First-principles data

We ran r2SCAN shifted to the HSE06 gap on CsAg3S2 [C2/m] and found that its long-wavelength index of refraction is 2.51, its high-frequency dielectric constant ε_∞ is 6.30, its n at 589 nm is 2.71, its Δn(λ → ∞) is 0.079, its Δn(589 nm) is 0.144 and its photon energy hν at the 1 per micron onset of direct absorption is 1.38 eV.

We ran r2SCAN+rVV10 shifted to the HSE06 gap on C8H12Cl4N4S2Zn [P-1] and found that its long-wavelength index of refraction is 1.78, its high-frequency dielectric constant ε_∞ is 3.18, its n at 589 nm is 1.82, its Δn(λ → ∞) is 0.182, its Δn(589 nm) is 0.201 and its ν_d is 26.

When SrAs [P-6m2] is calculated with r2SCAN+rVV10 shifted to the HSE06 gap, the long-wavelength index of refraction is 2.87, the high-frequency dielectric constant ε_∞ is 8.22, the n at 589 nm is 3.93, the Δn(λ → ∞) is 1.026, the Δn(589 nm) is 2.932 and the photon energy hν at the 1 per micron onset of direct absorption is 2.00 eV.

When CaNi2O4 [P2/c] is calculated with r2SCAN+U shifted to the HSE06 gap, the long-wavelength index of refraction is 2.31, the high-frequency dielectric constant ε_∞ is 5.31, the n at 589 nm is 2.51, the Δn(λ → ∞) is 0.264, the Δn(589 nm) is 0.350 and the photon energy hν at the 1 per micron onset of direct absorption is 2.46 eV.

We ran r2SCAN shifted to the HSE06 gap on ZnSnF6 [R-3] and found that its long-wavelength index of refraction is 1.47, its high-frequency dielectric constant ε_∞ is 2.15, its n at 589 nm is 1.48, its Δn(λ → ∞) is 0.002, its Δn(589 nm) is 0.002 and its ν_d is 80.

We ran r2SCAN+rVV10 shifted to the HSE06 gap on Ca2TeBr2 [P-3m1] and found that its long-wavelength index of refraction is 2.04, its high-frequency dielectric constant ε_∞ is 4.16, its n at 589 nm is 2.12, its Δn(λ → ∞) is 0.038, its Δn(589 nm) is 0.052 and its ν_d is 17.

We ran r2SCAN+rVV10 shifted to the HSE06 gap on Cs2PaS3 [Cmcm] and found that its long-wavelength index of refraction is 2.00, its high-frequency dielectric constant ε_∞ is 4.01, its n at 589 nm is 2.18, its Δn(λ → ∞) is 0.104, its Δn(589 nm) is 0.375 and its photon energy hν at the 1 per micron onset of direct absorption is 1.89 eV.

When CsMgGaF6 [Imma] is calculated with r2SCAN shifted to the HSE06 gap, the long-wavelength index of refraction is 1.44, the high-frequency dielectric constant ε_∞ is 2.08, the n at 589 nm is 1.45, the Δn(λ → ∞) is 0.002, the Δn(589 nm) is 0.002 and the ν_d is 100.

When NaTaSeS [P63mc] is calculated with r2SCAN shifted to the HSE06 gap, the long-wavelength index of refraction is 3.21, the high-frequency dielectric constant ε_∞ is 10.3, the n at 589 nm is 4.32, the Δn(λ → ∞) is 0.730, the Δn(589 nm) is 1.615 and the photon energy hν at the 1 per micron onset of direct absorption is 1.82 eV.

When WO3 [R-3c] is calculated with r2SCAN shifted to the HSE06 gap, the long-wavelength index of refraction is 2.61, the high-frequency dielectric constant ε_∞ is 6.82, the n at 589 nm is 2.91, the Δn(λ → ∞) is 0.034, the Δn(589 nm) is 0.043 and the photon energy hν at the 1 per micron onset of direct absorption is 2.53 eV. Experiment gives WO3 (P21/c) a refractive index of 2.5 (single crystal, 298 K, mean of principal indices, modified Chaulnes method), an electronic permittivity of 5 (300 K) and a size of the birefringence of 0.42 (single crystal, 298 K, maximum birefringence, modified Chaulnes method).

When MgCd2ZnTe4 [I-4] is calculated with r2SCAN shifted to the HSE06 gap + spin-orbit coupling, the long-wavelength index of refraction is 2.58, the high-frequency dielectric constant ε_∞ is 6.67, the n at 589 nm is 2.94, the Δn(λ → ∞) is 0.014, the Δn(589 nm) is 0.019 and the photon energy hν at the 1 per micron onset of direct absorption is 1.88 eV.

We ran r2SCAN shifted to the HSE06 gap on Y2(CN2)3 [C2/m] and found that its long-wavelength index of refraction is 2.07, its high-frequency dielectric constant ε_∞ is 4.28, its n at 589 nm is 2.13, its Δn(λ → ∞) is 0.757, its Δn(589 nm) is 0.842 and its ν_d is 23.